- trirutile Ta2VO6: r²SCAN+U with independent particles and r²SCAN+U's gap ion-clamped dielectric constant within the independent-particle approximation (IPA) 6.84, abs. coeff. (589 nm) 22.98 per μm, photovoltaic efficiency limit for an absorber thickness of 30 nm 10.2 %
- GeVO4 (I41md): r²SCAN+U with independent particles and r²SCAN+U's gap ion-clamped dielectric constant within the independent-particle approximation (IPA) 6.39, abs. coeff. (589 nm) 1.79 per μm, photovoltaic efficiency limit for an absorber thickness of 50 nm 9.5 %
- CuV2O6 (P-1): r²SCAN+U with independent particles and r²SCAN+U's gap ion-clamped dielectric constant within the independent-particle approximation (IPA) 6.03
- rhombohedral CuFeO2: r²SCAN+U with independent particles and r²SCAN+U's gap ion-clamped dielectric constant within the independent-particle approximation (IPA) 6.75, abs. coeff. (589 nm) 9.93 per μm, photovoltaic efficiency limit for an absorber thickness of 50 nm 15.5 %
- SrCu2O3 (Cmmm): r²SCAN+U with independent particles and r²SCAN+U's gap ion-clamped dielectric constant within the independent-particle approximation (IPA) 6.00, abs. coeff. (589 nm) 29.03 per μm, photovoltaic efficiency limit for an absorber thickness of 30 nm 13.6 %
- Y5W2O12 (C2/m): r²SCAN+U with independent particles and r²SCAN+U's gap ion-clamped dielectric constant within the independent-particle approximation (IPA) 5.01, abs. coeff. (589 nm) 0.35 per μm, photovoltaic efficiency limit for an absorber thickness of 30 nm 4.9 %